* Ir2ZrHfCa (space group I-4m2, no. 119): RPA@r2SCAN CaHf2Ir2–CaZr2Ir2 mixing energy (I4/mmm endmembers as reference) -0.980 meV per atom